goethite (HFeO2) (ε_biax = +1.5% in the (001) plane, all other strains zero) was studied in CHGNet 0.3.0 (machine-learned potential) (remark: not the ground state), where its energy relative to the unstrained cell equals 2.762 meV/atom and its mean in-plane stress, positive in tension equals 3.111 GPa.
Within PBE+D3(BJ), rhombohedral PbSiP2 (space group R3m) (biaxial ε∥ = +1.6%, (0001) plane) is found to have an energy relative to the unstrained cell of 4.944 meV/atom and a mean in-plane stress, positive in tension of 1.886 GPa.
Within MACE-MPA-0 (machine-learned potential), monoclinic Pt3NiGeSi3 (space group Pm) (+2% [100] uniaxial strain) is found to have an energy relative to the unstrained cell of 2.698 meV/atom and a uniaxial stress, positive in tension of 2.821 GPa.
K2TaNbO6 (space group P4/mmm) (+0.5% biaxial strain in the (110) plane) was studied in DFT-PBEsol, where its energy relative to the unstrained cell equals 0.664 meV/atom and its mean in-plane stress, positive in tension equals 1.927 GPa.
hexagonal ScGaO3 (space group P6_3/mmc) (ε_biax = +2.4% in the (11-20) plane, all other strains zero) was studied in DFT-PBEsol, where its energy relative to the unstrained cell equals 16.21 meV/atom and its mean in-plane stress, positive in tension equals 9.373 GPa.
HfO2 (space group Pca21) (+1.2% biaxial strain in the (001) plane) was studied in DFT-PBEsol (remark: doubtful), where its energy relative to the unstrained cell equals 4.372 meV/atom.
tetragonal CeRhIn5 (space group P4/mmm) (biaxial ε∥ = -3.6%, (001) plane) was studied in MACE-MPA-0 (machine-learned potential), where its energy relative to the unstrained cell equals 25.61 meV/atom and its mean in-plane stress, positive in tension equals -5.020 GPa.
Within PET-OMAD-S (machine-learned potential), MgCd2Zn2Te5 (space group Imm2) (+2% biaxial strain in the (001) plane, other dimensions held) is found to have an energy relative to the unstrained cell of 6.725 meV/atom and a mean in-plane stress, positive in tension of 1.653 GPa.
cristobalite-type boron arsenate (biaxial ε∥ = -0.75%, (110) plane) was studied in DFT-PBEsol, where its energy relative to the unstrained cell equals 0.652 meV/atom and its mean in-plane stress, positive in tension equals -0.884 GPa.
defect chalcopyrite CdAl2Se4 (space group I-4) (+2.4% biaxial strain in the (001) plane) was studied in SevenNet-0 (machine-learned potential), where its energy relative to the unstrained cell equals 3.560 meV/atom and its mean in-plane stress, positive in tension equals 0.894 GPa.
A sheet of PbSnO2 (+0.5% uniaxial strain in its plane, at right angles to a shortest lattice vector) was studied in MACE-MPA-0 (machine-learned potential), where its energy relative to the unstrained cell equals 0.035 meV/atom and its uniaxial stress, positive in tension equals 0.055 N/m.
Within PET-MAD-S 1.6 (machine-learned potential), Si8CGe7 (space group Amm2) (+2% uniaxial strain along [100], other dimensions held) is found to have an energy relative to the unstrained cell of 3.782 meV/atom and a uniaxial stress, positive in tension of 3.027 GPa.
Within rVV10, trigonal GST-147 (biaxial ε∥ = -2.4%, (0001) plane) is found to have an energy relative to the unstrained cell of 8.438 meV/atom and a mean in-plane stress, positive in tension of -1.742 GPa.
orthorhombic Na9Ga4 (space group Cmcm) (biaxial ε∥ = -3%, (001) plane) was studied in DFT-r2SCAN (remark: doubtful), where its energy relative to the unstrained cell equals 7.565 meV/atom.
Within PET-MAD-S 1.6 (machine-learned potential), orthorhombic tungsten diphosphide ([010] axis strained by +2%, remaining dimensions unchanged) is found to have an energy relative to the unstrained cell of 6.759 meV/atom and a uniaxial stress, positive in tension of 7.295 GPa.
Within DFT-PBEsol, CuAu-ordered Ga2AsSb (space group P-4m2) (-1% uniaxial strain along [001]) is found to have an energy relative to the unstrained cell of 0.521 meV/atom and a uniaxial stress, positive in tension of -0.635 GPa.
monoclinic Te2As2S (space group C2/m) (biaxial ε∥ = +2.4%, (100) plane) was studied in PET-OMat-S+D3(BJ) (machine-learned potential), where its energy relative to the unstrained cell equals 6.543 meV/atom and its mean in-plane stress, positive in tension equals 1.666 GPa.
TaNbO5 (space group P21/m) (+3% biaxial strain in the (001) plane, other dimensions held) was studied in DFT-PBE, where its energy relative to the unstrained cell equals 37.71 meV/atom and its mean in-plane stress, positive in tension equals 13.72 GPa.
TaNiAl2 (space group I-4m2) (+2% uniaxial strain along [110]) was studied in EAM (force field) (remark: doubtful: it relaxed to a cell whose proportions differ from the given one's by over 8%), where its energy relative to the unstrained cell equals 1.238 meV/atom and its uniaxial stress, positive in tension equals 1.266 GPa.
orthorhombic Ba2ZnSb2 (space group Ibam) (biaxial ε∥ = +0.5%, (001) plane) was studied in PET-MAD-S 1.6 (machine-learned potential), where its energy relative to the unstrained cell equals 0.397 meV/atom and its mean in-plane stress, positive in tension equals 0.350 GPa.
Within rigid-ion Morse (force field), trigonal Mg2ZnO3 (space group P-3m1) (ε_biax = +3% in the (0001) plane, all other strains zero) is found to have an energy relative to the unstrained cell of 20.46 meV/atom and a mean in-plane stress, positive in tension of 10.84 GPa.
Within PBEsol+D3(BJ)-ATM, α-quartz silicon dioxide (biaxial ε∥ = +2%, (0001) plane) is found to have an energy relative to the unstrained cell of 2.550 meV/atom and a mean in-plane stress, positive in tension of 1.548 GPa.
Within PET-MAD-S 1.6 (machine-learned potential), monoclinic In4NPAs2 (space group Cm) (biaxial ε∥ = +2%, (001) plane) is found to have an energy relative to the unstrained cell of 6.177 meV/atom and a mean in-plane stress, positive in tension of 2.029 GPa.
half-Heusler ScPdSb (biaxial ε∥ = +2.25%, (110) plane) was studied in DFT-PBEsol, where its energy relative to the unstrained cell equals 11.86 meV/atom and its mean in-plane stress, positive in tension equals 4.001 GPa.